Formula & Symmetry & lab value & Functional & Enthalpy of formation [eV/atom] \\
\hline
pilsenite (Bi4Te3) & R-3m & - & rev-vdW-DF2 & -0.17 \\
LaMo2O6 & P21 & - & r2SCAN+U & -2.53 \\
Ba$_2$Ca(BO$_3$)$_2$ & C2/m & - & r²SCAN & -3.10 \\
P$_4$S$_{10}$ & P-1 & formation enthalpy = -186 kJ/mol for P2S5 & r2SCAN+D4 & -0.21 \\